formula  space group  system  method  result
VMgO₃  Cmcm  u: V 3  r2SCAN+U with 3 eV on V  OER overpotential 0.66 V; ΔG(OH* → O*) 1.24 eV; free energy of adsorption ΔG_ads of OH 0.68 eV
α-MoMnO₄  -  -  r2SCAN+U  OER overpotential 0.87 V; ΔG(OH* → O*) 2.10 eV; free energy of adsorption ΔG_ads of OH 1.38 eV
NiFe2O4  P4122  -  r2SCAN+U  OER overpotential 0.88 V; ΔG(OH* → O*) 2.11 eV; free energy of adsorption ΔG_ads of OH 1.50 eV
Ca2CoTaO6  P21/c  -  r2SCAN+U  OER overpotential 1.16 V; ΔG(OH* → O*) 2.39 eV; free energy of adsorption ΔG_ads of OH 0.57 eV; unsigned offset of the step free energy ΔG(OH → O) from 1.6 eV 0.79 eV